Q: What does phonons alone in PBEsol, at 300 K give for ZrNi2Si2 (I4/mmm)?
A: The electron mean free path λ (300 K) is 8.7 nm.

Q: What does r2SCAN+rVV10, under hydrostatic pressure give for TlTcO4 (I41/a)?
A: The B (hydrostatic compression) is 30 GPa.

Q: What does r2SCAN give for antiperovskite Ti3TlN?
A: The ΔHf is -0.86 eV/atom.

Q: What does r2SCAN+rVV10 give for Tl2Ag2SiS4 (Ibam)?
A: The ΔHf is -0.52 eV/atom.

Task: estimate the HSE06 result for Li3CuZn2Te3Se (Cmc21).
Answer: net spin moment 0.00 μB/atom

Task: estimate the r2SCAN+rVV10, for the best-conducting or the mean polarisation result for HfGeS (P4/nmm) (remark: above a zero of ε1 at 1.18 eV that is too damped to count).
Answer: lowest plasmon energy for the most conductive or the average polarisation 20.51 eV

Task: estimate the HSE06 result for RbSnI3 (rubidium tin iodide) (R3c).
Answer: theoretical minimum direct band gap 1.17 eV

Q: What does r2SCAN give for YTh2 (I4/mmm)?
A: The ΔHf is 0.05 eV/atom.

Q: What does r2SCAN give for BaSrPt (R3m)?
A: The net spin moment is 0.00 μB/atom.

Q: What does r2SCAN give for GaGeO(BO3) (Pnma)?
A: The theoretical minimum direct band gap is 4.38 eV.

Task: estimate the r2SCAN result for Sr3ZnNb2O9 (strontium zinc niobate) (P-3m1).
Answer: clamped-ion permittivity ε∞ computed with the r2SCAN functional 4.47

Q: What does r2SCAN give for RhIrO4 (P21/c)?
A: The theoretical bandgap energy is 0.00 eV.

Task: estimate the r2SCAN+rVV10 result for Li4SnSb3 (P4/mmm).
Answer: minimum principal-axis plasma energy ħω_p,min 5.27 eV

Q: What does HSE06 give for Na2TlAgF6 (R3)?
A: The theoretical minimum direct band gap is 2.72 eV.

Task: estimate the r2SCAN+rVV10 result for AcBrF2 (R-3m).
Answer: V/N 21.7 Å³/atom

Q: What does r2SCAN give for LaAgAl3 (I4mm)?
A: The net spin moment is 0.00 μB/atom.